DFT results

| Crystal | Symmetry | System | Functional | Remark | Formation energy [eV] |
|---|---|---|---|---|---|
| ZrO2 | Pca21 | neutral Zr vacancy, 24-atom cell, O-rich | DFT-r2SCAN | doubtful: it includes the strain energy of another functional's geometry | 5.89 |
| ordered WSe1.75Te0.25 | #156 | neutral Se vacancy defect (v_Se) (site 2 of 7), 36-atom cell, from the pure elements | MACE-MPA-0+D3(BJ) (machine-learned potential) | - | 3.26 |
| monoclinic sodium hydroxide | - | neutral H vacancy defect (v_H), 24-atom cell, from the pure elements | DFT-PBEsol | - | 2.97 |
| ordered Al0.75In0.25Sb | #215 | neutral Al antisite on the Sb site (Al_Sb), 32-atom cell, from the pure elements | DFT-r2SCAN | doubtful: it includes the strain energy of another functional's geometry | 2.40 |
| PtSnS2Se2 | #156 | neutral Sn antisite on the Se site (Sn_Se) (next to 3 Pt), 24-atom cell, from the pure elements | SevenNet-0 (machine-learned potential) | doubtful: it includes the strain energy of another functional's geometry | -0.19 |
| Cd2SeS | P-4m2 | neutral S-on-Se antisite, 32-atom cell, from the pure elements | PET-MAD-S 1.6 (machine-learned potential) | - | -0.13 |
| half-Heusler PdYSb | #216 | neutral Sb vacancy defect (v_Sb), 24-atom cell, from the pure elements | MACE-MPA-0 (machine-learned potential) | - | 3.67 |
| Sn2GeSiO8 | #3 | neutral Sn vacancy defect (v_Sn) (site 1 of 2), 48-atom cell, from the pure elements | DFT-r2SCAN | - | 11.85 |